Computed values

At the rVV10 level, Lu2PbI2 (R-3m) (-2.25% biaxial strain in the (0001) plane, other dimensions held) (remark: without LO-TO splitting) shows a top optical phonon of 140 cm⁻¹.

At the HSE06 level, NaHS (I4/m) (-1.2% biaxial strain in the (001) plane) shows a calculated band gap of 3.91 eV.

At the LDA level, Na₂MgBrClI₂ (Immm, No. 71) shows a mean electron mass of 0.46 electron masses.

According to LDA, VNbN₂ (Pmm2, No. 25) has a density of states within about 0.2 eV of the Fermi level of 0.141 states/eV per atom.

According to HSE06, ZrFePt₂ (C2/m, No. 12) has a net moment of 0.62 μB per atom.

At the r2SCAN level, InAl3P3As (Pmm2) (at 1.5 GPa) shows a lattice constant a of 3.957 Å, a lattice constant b of 3.957 Å, a lattice constant c of 11.20 Å, a density of 3.442 g/cm³, a mean distance to the nearest neighbour of 2.398 Å and a shortest distance from P to its first shell of neighbours of 2.367 Å.

According to PBEsol, ordered Ba₂As₀.₅P₀.₅ (P4/mmm, No. 123) has a lowest optical phonon at the zone centre (negative if imaginary) of 40.11 cm⁻¹, a resistivity from phonons at 300 K (in the basal plane) of 72.02 μΩ cm, a resistivity from phonons at 300 K (along c) of 74.65 μΩ cm, an electron-phonon coupling constant λ of 0.406 and an electrons' mean free path at 300 K of 3.882 nm.

At the PBEsol level, PbCdSn₂Te₂Se₂ (Pmmm, No. 47) (remark: doubtful: the cell and its end members may not have kept one structure) shows an energy of mixing from PbCdSn2Se4 and PbCdSn2Te4 in the Pmmm structure of 40.66 meV/atom.